When the (001) facet of vanadium(III) oxyfluoride (P4_12_12) (film thickness 4.6 Å) is calculated with r²SCAN+D3(BJ)-ATM, the surface energy σ is 1.82 J/m^2.
When ZnHg2SSe2 (Cmc2_1) is calculated with PET-MAD-S 1.6+D3(BJ) (machine-learned potential), the heat of formation is -0.48 eV per atom.
When a thin (111)-oriented layer of CoPt3 (approximately 11 Å thick, with Ti on the outermost Co sites) is calculated with HSE06 hybrid DFT, the average DOS within approximately ±0.2 eV of the Fermi level is 0.559 states/eV per atom, the spin polarization near EF is 13.31 % and the largest single-site spin moment (m_max) is 2.533 μB.
We ran r2SCAN meta-GGA on a neutral oxygen interstitial (O(i)) in Y4ScP5 (I4/m) (supercell size: 30 atoms) and found that its largest displacement magnitude among host-lattice atoms is 0.429 Å.
When a neutral missing magnesium atom (VMg) in MgScAu2 (Fm-3m) (64-atom cell, μi = μi(pure element)) is calculated with HSE06 hybrid DFT (remark: doubtful: it includes the strain energy of another functional's geometry), the defect formation energy is 2.02 eV.
We ran HSE06 hybrid DFT on the (010) surface of La3Mn2N5 (Immm) (3.7 Å film) (remark: not the ground state; doubtful) and found that its EA is 2.59 eV.
When the (100) surface of BaIrAs2 (Cmcm) (11.5 Å film) is calculated with vdW-DF2 (remark: doubtful: it includes the strain energy of another functional's geometry), the surface energy σ is 0.78 J/m^2.
When a free-standing 2D crystal of ordered W0.75Mo0.25STe (Cm) (number of layers: 2) is calculated with HISS, the calculated minimum direct band gap is 1.783 eV.
We ran r2SCAN meta-GGA on the (010) facet of Sr2ScBiO6 (P2_1/c) (film thickness 11.6 Å) and found that its surface energy σ is 1.29 J/m^2.
We ran HSE06 hybrid DFT on the (110) facet of La3Pt4Ge2 (C2/m) (film thickness 8.0 Å) and found that its average DOS within approximately ±0.2 eV of the Fermi level is 0.496 states/eV per atom.
We ran PET-OMat-S (machine-learned potential) on CaFeIrP2 (I-4m2) and found that its lowest optical-branch frequency at the BZ center (negative for an imaginary mode) is 146.6 cm^-1.
When Rb3NbSeTe3 (R3m) is calculated with r2SCAN meta-GGA, the calculated largest spacing between adjacent energy levels near the Fermi level is 1.483 eV and the calculated highest occupied to lowest unoccupied eigenvalue gap is 1.483 eV.
We ran rev-vdW-DF2 on Ga substituting for Te (site 1 of 3) in alpha-As2Te3 (C2/m) (1 in 18) (remark: doubtful) and found that its substitution energy is 0.90 eV.
We ran MS1 on the (100) facet of NbNiAl2 (I-4m2) (film thickness 7.5 Å) and found that its average DOS within approximately ±0.2 eV of the Fermi level is 0.834 states/eV per atom.
When AgBi2SbTe4 (I4/mmm) is calculated with DFT (PBEsol), the atomic volume is 30.1 Å3/atom.
We ran r²SCAN+D3(BJ)-ATM on a neutral P interstitial in Ga3Al5P8 (Amm2) (32-atom cell) and found that its calculated largest spacing between adjacent energy levels near the Fermi level is 0.635 eV and its calculated highest occupied to lowest unoccupied eigenvalue gap is 0.000 eV.
When the (010) surface of In2SnTeO8 (Cmmm) (10.5 Å film) is calculated with DFT-LDA (remark: doubtful: it includes the strain energy of another functional's geometry), the surface energy σ is 0.72 J/m^2.
We ran r2SCAN meta-GGA on NiCuSn6 (R-3) and found that its atomic volume is 23.0 Å3/atom.
When the (100) facet of Cs2SnBrI3 (Immm) (film thickness 14.4 Å) is calculated with r2SCAN meta-GGA, the EA is 3.15 eV.
When a manganese-on-ruthenium substitution (MnRu) in Ta6CrRu (I4/mmm) (substituted fraction x = 1/4) is calculated with r2SCAN meta-GGA, the average DOS within approximately ±0.4 eV of the Fermi level is 0.761 states/eV per atom.
When NbW3S8 (R-3m) is calculated with SCAN+rVV10 (remark: doubtful: it includes the strain energy of another functional's geometry), the enthalpy of mixing ΔH_mix from the R-3m end members NbS2 and WS2 is -7.391 meV per atom.
When CoNi2Al2 (I4/mmm) is calculated with mBEEF (remark: doubtful: it includes the strain energy of another functional's geometry), the heat of formation is -0.58 eV per atom.
We ran TASK on a carbon-on-nitrogen substitution (CN) (site 4 of 6) in AlB2N3 (Pm) (substituted fraction x = 1/36) and found that its total spin magnetic moment of the cell is 0.996 μB and its largest single-site spin moment (m_max) is 0.380 μB.
We ran rVV10 on the neutral sulfur self-interstitial (S(i)) in manganese disulfide (Pm) (supercell size: 24 atoms) (remark: doubtful: the average over energy may be far from the value at the Fermi level itself, and can even change the other way) and found that its average DOS within approximately ±0.4 eV of the Fermi level is 0.337 states/eV per atom.
When Cd substituting for V in rutile VO2 (P42/mnm) (1 in 8) is calculated with r2SCAN meta-GGA, the unit cell dimension a is 4.638 Å, the c-axis lattice parameter is 2.945 Å, the average bond length at the dopant site (6 nearest neighbors) is 2.193 Å and the change in average atomic volume is 8.431 %.
We ran HSE06 hybrid DFT on the (001) facet of Zr2Ni7 (C2/m) (film thickness 11.9 Å) and found that its average DOS within approximately ±0.2 eV of the Fermi level is 0.509 states/eV per atom.
We ran DFT (PBEsol) on the (010) facet of Hf2NiGeSi (C2/m) (film thickness 5.8 Å) and found that its average DOS within approximately ±0.2 eV of the Fermi level is 0.877 states/eV per atom.
We ran PBEsol+DMFT on FeRh4Si2 (R-3m) and found that its largest paramagnetic-state d-shell local moment at long times is 2.798 μB and its maximum equal-time d-shell moment is 2.954 μB.
We ran HSE06 hybrid DFT on a cesium-on-francium substitution (Cs(Fr)) in FrVTe2 (C2/c) (25% Cs doping) and found that its unit cell dimension a is 8.556 Å, its b lattice parameter is 13.83 Å, its c-axis lattice parameter is 6.348 Å, its average bond length at the dopant site (8 nearest neighbors) is 4.098 Å and its change in average atomic volume is -0.771 %.
When the (100) facet of ordered Cd0.2Zn0.8S0.6Se0.4 (I-4m2) (film thickness 5.9 Å) is calculated with r2SCAN meta-GGA, the EA is 3.63 eV.
We ran DFT-LDA on the (100) facet of ZrMnPt2 (I4/mmm) (film thickness 8.0 Å) and found that its work function φ is 4.09 eV.
We ran DFT (PBEsol) on a neutral missing oxygen atom (VO) in BaOsFeO6 (P312) (27-atom cell, μi = μi(pure element)) (remark: doubtful) and found that its defect formation energy is 2.94 eV.